Calculated properties

* ordered Ga$_{0.5}$In$_{0.5}$As$_{0.5}$Sb$_{0.5}$ in R3m: LDA formation energy -0.10 eV per atom
* ordered ZnSe$_{0.25}$S$_{0.75}$ in P$\bar{4}$3m: LDA bulk modulus 83 GPa
* LiYS2 in R-3m: GGA-PBE calculated smallest direct gap 2.959 eV
* Co2NCl in P3m1: MS2 density of states within about 0.2 eV of the Fermi level 0.484 states/eV per atom, mean Fermi velocity 3.567 10⁵ m/s, spin polarisation near the Fermi level 14.51 %, largest spin moment on one atom 1.841 μB